Simulation summary

WC-type molybdenum monophosphide, [0001] axis strained uniaxially by +0.8% by PBE => near-Fermi-level density of states (DOS, window half-width ≈ 0.2 eV) 0.402 states/eV per atom, ⟨v_F⟩ 6.070 10⁵ m/s, energy relative to the unstrained structure 1.059 meV atom⁻¹, σ_uniaxial (tensile > 0) 3.042 GPa
MoPt2Ni2Si4 in P3m1 by RPBE => near-Fermi-level density of states (DOS, window half-width ≈ 0.2 eV) 0.662 states/eV per atom
Ta2MoSi6 in C222 by SCAN => near-Fermi-level density of states (DOS, window half-width ≈ 0.2 eV) 0.280 states/eV per atom
BaRu3O6 in R3m, same cell size and shape as BaNb3O6 by PBEsol => near-Fermi-level density of states (DOS, window half-width ≈ 0.2 eV) 0.683 states/eV per atom
Ni3Pd3In2 in R3m, at 3 GPa by r²SCAN => near-Fermi-level density of states (DOS, window half-width ≈ 0.2 eV) 0.626 states/eV per atom
PdAuAg6 in P4/mmm, biaxially strained by -2.4% in the (001) plane by WC => near-Fermi-level density of states (DOS, window half-width ≈ 0.2 eV) 0.213 states/eV per atom
rutile tungsten(IV) oxide by PBE+U => near-Fermi-level density of states (DOS, window half-width ≈ 0.2 eV) 0.254 states/eV per atom
InAuP2 in R3m by PBE => near-Fermi-level density of states (DOS, window half-width ≈ 0.2 eV) 0.544 states/eV per atom, ⟨v_F⟩ 6.163 10⁵ m/s
Ni2PtPd in I4/mmm by PBE => near-Fermi-level density of states (DOS, window half-width ≈ 0.2 eV) 1.503 states/eV per atom, ⟨v_F⟩ 2.547 10⁵ m/s, spin polarization P close to the Fermi level -66.22 %, largest on-site spin moment 0.765 Bohr magnetons, isotropically averaged Drude plasma energy 5.977 eV, unscreened plasma energy in the basal plane 6.112 eV
hcp Ru in P63/mmc, +0.75% biaxial strain in the (0001) plane by WC => near-Fermi-level density of states (DOS, window half-width ≈ 0.2 eV) 0.793 states/eV per atom, ⟨v_F⟩ 6.765 10⁵ m/s
TiNbN2 in P4/mmm, +1% uniaxial strain along [110] by r²SCAN => near-Fermi-level density of states (DOS, window half-width ≈ 0.2 eV) 0.446 states/eV per atom, ⟨v_F⟩ 8.163 10⁵ m/s
SnSi7 in R3, same cell size and shape as GeSi7 by PBEsol => near-Fermi-level density of states (DOS, window half-width ≈ 0.2 eV) 0.149 states/eV per atom
HfMoN2 in P4/mmm, same cell size and shape as HfZrN2 by r²SCAN => near-Fermi-level density of states (DOS, window half-width ≈ 0.2 eV) 0.715 states/eV per atom, ⟨v_F⟩ 4.377 10⁵ m/s
Cu3Al5 in Pmm2, [001] axis strained uniaxially by -1.5% by PBE => near-Fermi-level density of states (DOS, window half-width ≈ 0.2 eV) 0.336 states/eV per atom, σ_uniaxial (tensile > 0) -0.973 GPa
AuCu3-type lanthanum tristannide, +2.25% uniaxial deformation along [001], cell otherwise fixed by LDA (remark: doubtful) => near-Fermi-level density of states (DOS, window half-width ≈ 0.2 eV) 0.620 states/eV per atom, ⟨v_F⟩ 5.863 10⁵ m/s
tantalum diarsenide in I4/mmm by r²SCAN => near-Fermi-level density of states (DOS, window half-width ≈ 0.2 eV) 0.406 states/eV per atom, ⟨v_F⟩ 9.528 10⁵ m/s
full-Heusler FeCo2Ge by WC (remark: doubtful) => near-Fermi-level density of states (DOS, window half-width ≈ 0.2 eV) 0.920 states/eV per atom, spin polarization P close to the Fermi level -57.30 %
AuZnP3 in C2/m, [100] axis strained uniaxially by -1.5% by PBEsol => near-Fermi-level density of states (DOS, window half-width ≈ 0.2 eV) 0.261 states/eV per atom, energy relative to the unstrained structure 1.332 meV atom⁻¹, σ_uniaxial (tensile > 0) -1.461 GPa
Ba2BiNbO6 in P4/mmm by PBEsol => near-Fermi-level density of states (DOS, window half-width ≈ 0.2 eV) 0.118 states/eV per atom
ScNiZn2 in Fm-3m, same cell size and shape as TiNiZn2 by r²SCAN => near-Fermi-level density of states (DOS, window half-width ≈ 0.2 eV) 0.386 states/eV per atom, ⟨v_F⟩ 5.713 10⁵ m/s, largest on-site spin moment 0.000 Bohr magnetons
WReS4 in P-6m2, pressure: 1 GPa by LDA => near-Fermi-level density of states (DOS, window half-width ≈ 0.2 eV) 0.604 states/eV per atom, largest on-site spin moment 0.000 Bohr magnetons
HfZr3C2N2 in Cm, biaxially strained by +0.75% in the (100) plane by PBE => near-Fermi-level density of states (DOS, window half-width ≈ 0.2 eV) 0.261 states/eV per atom, energy relative to the unstrained structure 2.138 meV atom⁻¹, average in-plane stress (tensile positive) 3.713 GPa
Sn4PbSi3 in Pmm2, same cell size and shape as Sn4GeSi3 by r²SCAN => near-Fermi-level density of states (DOS, window half-width ≈ 0.2 eV) 0.070 states/eV per atom
KAlRu2O6 in Imm2, biaxially strained by +1% in the (001) plane by r²SCAN (remark: doubtful: the average over energy may be far from the value at the Fermi level itself, and can even change the other way) => near-Fermi-level density of states (DOS, window half-width ≈ 0.2 eV) 0.583 states/eV per atom